Computed values

* In2ScRbCl6 (space group R3): MN15 calculated maximum bandgap in the neighbourhood of the Fermi energy 5.653 eV, calculated HOMO-LUMO gap 5.653 eV
* Ta10Nb (space group C2/m), (001) surface, 7.1 Å film: rev-vdW-DF2 electronic density of states near the Fermi level (within about 0.2 eV) 1.025 states/eV per atom
* CoHfSi (space group Pnma), substitutional gold on the cobalt site, site fraction 1/8: BEEF-vdW electronic density of states near the Fermi level (within about 0.4 eV) 0.698 states/eV per atom
* (100)-oriented VTi2Si2Ge surface (space group Cmmm), 10.6 Å thick film: r2SCAN electronic density of states near the Fermi level (within about 0.2 eV) 0.592 states/eV per atom
* GaNi4Pt4, (100) surface slab, thickness: approx. 8 Å, indexing: ordered cell, substitution: Au for outermost Ni: PBEsol nearest-neighbor distance averaged over all atoms 2.567 angstrom, vertical distance between the top and bottom atoms 7.089 angstrom, distance from a substituent to the closest unsubstituted atom of the slab 2.621 angstrom
* (110)-oriented Al3Ru2Mg surface (space group P4/mmm), 8.7 Å thick film: PBEsol specific surface energy 1.87 J/m^2
* (001)-oriented In2ZnAg4 surface (space group C2/m), 14.6 Å thick film: HSE06 (remark: doubtful) electronic density of states near the Fermi level (within about 0.2 eV) 0.283 states/eV per atom
* VTiO4 (space group Pmma): HISS (remark: doubtful) calculated electronic band gap 1.86 eV
* CuH (space group P63mc), (11-20) surface, 5.7 Å film: PET-OMAD-S (machine-learned potential) specific surface energy 0.48 J/m^2
* PtCoMnV (space group P-1): vdW-DF2 (remark: doubtful) magnetic moment 0.65 Bohr magnetons per atom
* (100)-oriented Zn2AgHf2 surface (space group P4/mbm), 10.0 Å thick film: r2SCAN+rVV10 work function Φ 3.78 eV
* Co6SiGe2 (space group P-62m): PBEsol+DMFT largest paramagnetic-state d-shell local moment at long times 0.516 μB, highest instantaneous on-site magnetic moment of the d electrons 1.478 μB